Simulation summary

crystal & space group & system & method & remark & result \\
\hline
cubic ScCoCuSn & F$\bar{4}$3m & Sn$_{\mathrm{Sc}}$ (q = 0), 32-atom supercell & PBEsol+DMFT & - & maximum long-time d-shell magnetic moment in the paramagnetic phase 0.408 Bohr magnetons; largest instantaneous d-electron local moment 1.413 Bohr magnetons \\
tetragonal MgZn$_{2}$S$_{3}$ & I$\bar{4}$m2 & - & DFT-r2SCAN & - & a 3.869 Å; cell parameter along the c axis 16.46 Å \\
Pt2SeS & P4/mmm & - & WC & - & electronic DOS in a window of about ±0.4 eV centered on the Fermi energy 0.508 states/eV per atom \\
LaZnAsN & R3m & - & PET-OMat-S (machine-learned potential) & - & Hill shear modulus 21.51 GPa; Young's modulus (Voigt–Reuss–Hill average) 58.22 GPa; elastic stiffness coefficient c$_{11}$ 103.7 GPa; elastic stiffness coefficient c$_{12}$ 75.83 GPa; elastic stiffness coefficient c$_{13}$ 45.66 GPa; elastic stiffness coefficient c$_{33}$ 75.63 GPa \\
tetragonal HfCrN(100) & P4/nmm & 9.3 Å thick film & PBEsol+DMFT & - & maximum long-time d-shell magnetic moment in the paramagnetic phase 1.433 Bohr magnetons; largest instantaneous d-electron local moment 2.540 Bohr magnetons; ratio of the quasiparticle effective mass to the band mass 1.852 \\
tetragonal SrMgAg$_{5}$ & I$\bar{4}$m2 & H$_{\mathrm{i}}$ (q = 0), 28-atom supercell & DFT-PBEsol & - & electronic DOS in a window of about ±0.4 eV centered on the Fermi energy 0.354 states/eV per atom \\
rhombohedral Mn$_{2}$Bi$_{3}$ & R$\bar{3}$c & - & DFT-PBEsol & without LO-TO splitting & highest-frequency Γ mode without LO–TO splitting 221 1/cm \\
tetragonal Na$_{2}$AgCl$_{3}$(001) & I4/mmm & 8.3 Å thick film & N12-SX & doubtful: it includes the strain energy of another functional's geometry & surface energy 0.16 J m⁻² \\
Lu4C3 & I-43d & - & r²SCAN+SOC & - & hole eff. mass (directional harmonic avg.) 0.196 m_0 \\
YFeF6 & Fm-3m & (110) surface, 8.7 Å film & DFT-r2SCAN & - & workfunction 6.60 eV \\
orthorhombic Ca$_{3}$Ag$_{2}$Zn & Cmmm & H$_{\mathrm{i}}$ (q = 0), 24-atom supercell & r²SCAN+D4 & - & electronic DOS in a window of about ±0.4 eV centered on the Fermi energy 0.619 states/eV per atom \\
orthorhombic WIr$_{2}$Al$_{8}$ & Immm & - & HSEsol+SOC & - & calculated energy band gap 0.00 eV \\
In2Ga5P4As3 & Cm & neutral P vacancy (site 3 of 4), 28-atom cell, from the pure elements & vdW-DF3-opt1 & doubtful: it includes the strain energy of another functional's geometry & ΔE$_{f}$ 3.25 eV \\
tetragonal CoNi$_{5}$S$_{8}$ & I$\bar{4}$m2 & V$_{\mathrm{Ni}}$ (q = 0) (4-fold site), pure-element reservoirs, 28-atom supercell & vdW-DF2 & doubtful: it includes the strain energy of another functional's geometry & ΔE$_{f}$ 1.26 eV \\
Sc4SnC2Se & P-6m2 & neutral Sc vacancy (site 1 of 2), 32-atom cell & DFT-PBEsol & - & electronic DOS in a window of about ±0.4 eV centered on the Fermi energy 0.398 states/eV per atom \\
tetragonal KInTe$_{2}$(100) & I4/mcm & 4.3 Å thick film & DFT-r2SCAN & - & IP 5.68 eV \\